DFT results

According to r2SCAN, V4InTlO9 (C2/m, no. 12) has a calculated gap between filled and empty bands at the mesh's k-points, which can be wider than the band gap (0 if under 0.1 eV) of 0.24 eV.
At the PBE+U level, CsRbFe2F8 (P4/nmm) shows a calculated gap between filled and empty bands at the mesh's k-points, which can be wider than the band gap (0 if under 0.1 eV) of 3.63 eV.
At the r2SCAN level, Cr8Zn3FeO16 (Pmm2, no. 25) shows a calculated gap between filled and empty bands at the mesh's k-points, which can be wider than the band gap (0 if under 0.1 eV) of 0.57 eV.
At the PBE+U level, PbNi3TeO8 (Fdd2, no. 43) shows a calculated gap between filled and empty bands at the mesh's k-points, which can be wider than the band gap (0 if under 0.1 eV) of 0.13 eV.
According to PBE, TmDyFe6 (P63/mmc) (remark: 4f levels left out) has a calculated gap between filled and empty bands at the mesh's k-points, which can be wider than the band gap (0 if under 0.1 eV) of 0.00 eV.
At the PBE level, MoCr4Ge3 (I4/mcm, no. 140) shows a calculated gap between filled and empty bands at the mesh's k-points, which can be wider than the band gap (0 if under 0.1 eV) of 0.00 eV.
At the PBE+U level, Mn2YDyO6 (P3, no. 143) (remark: 4f levels left out) shows a calculated gap between filled and empty bands at the mesh's k-points, which can be wider than the band gap (0 if under 0.1 eV) of 0.00 eV.
According to r2SCAN, K2Na2V2O7 (P63/mmc) has a calculated gap between filled and empty bands at the mesh's k-points, which can be wider than the band gap (0 if under 0.1 eV) of 3.56 eV.
According to PBE, Bi8CuCo3 (R-3, no. 148) has a calculated gap between filled and empty bands at the mesh's k-points, which can be wider than the band gap (0 if under 0.1 eV) of 0.00 eV.
According to PBE+U, VMnCdO4 (Cmcm, no. 63) has a calculated gap between filled and empty bands at the mesh's k-points, which can be wider than the band gap (0 if under 0.1 eV) of 1.27 eV.
At the PBE+U level, In2Gd2Ca3Sb6 (Pbam, no. 55) shows a calculated gap between filled and empty bands at the mesh's k-points, which can be wider than the band gap (0 if under 0.1 eV) of 0.00 eV.
According to PBE+U, NiRbSO4 (P2_1, no. 4) has a calculated gap between filled and empty bands at the mesh's k-points, which can be wider than the band gap (0 if under 0.1 eV) of 2.32 eV.
According to r2SCAN, PbFe2V3O8 (Ama2, no. 40) has a calculated gap between filled and empty bands at the mesh's k-points, which can be wider than the band gap (0 if under 0.1 eV) of 0.48 eV.
At the PBE+U level, Ag2FeAlF7 (Imma) shows a calculated gap between filled and empty bands at the mesh's k-points, which can be wider than the band gap (0 if under 0.1 eV) of 1.20 eV.